Calculated properties

At the LDA on r2SCAN+rVV10 geometries level, a free-standing (100) film of 6 cation layers cut from antipolar orthorhombic (Pbca) HfO2 (indexed on a 10.0 × 5.2 × 5.0 Å cell, with 2 × (O replaced by NH) on each face per 26 Å² cell) (remark: not checked against measurements) shows a surface formation energy (mean of both faces, relative to the crystal and free NH3 and H2O at 0 K) of 3.1 J/m2, a formation energy relative to bulk monoclinic P21/c and gas-phase NH3 and H2O at 0 K of 866.5 meV per cation, a bulk energy of the parent phase with respect to monoclinic P21/c bulk of 28.9 meV per cation and an energy of reaction of the bare film with NH3 to release H2O, per O replaced by NH (exothermic if negative) of 0.734 eV.
According to one-shot HSE06 on r2SCAN+rVV10 orbitals and geometries, a freestanding (100)-oriented Hf0.5Zr0.5O2 thin film 6 cation layers thick, cut from the ferroelectric orthorhombic Pca2_1 phase (polar c axis, layer-by-layer Hf/Zr ordering, 2 adsorbed H2O per face per 26 Å² surface unit cell) (remark: the same calculation in r2SCAN+rVV10 missed its lab check) has a surface formation energy (mean of both faces, relative to the crystal and free H2O at 0 K) of 0.0 J/m2 and an adsorption energy per H2O relative to the bare film (negative if favorable) of -1.132 eV.
At the r2SCAN on r2SCAN+rVV10 geometries level, a freestanding (001)-oriented ZrO2 thin film 12 cation layers thick, cut from the ferroelectric orthorhombic Pca2_1 phase (P ∥ c, 1×2 cell, 1 O²⁻ moved (P− face → P+ face) per 53 Å²) (remark: not checked against measurements) shows a surface formation energy (mean of both faces) of 1.9 J/m2, an energy difference E − E_m (m: bulk monoclinic P21/c phase) of 310.9 meV per cation, a bulk energy of the parent phase with respect to monoclinic P21/c bulk of 50.0 meV per cation and a vacuum level offset ΔE_vac (positive polar face minus negative polar face) of -0.23 eV.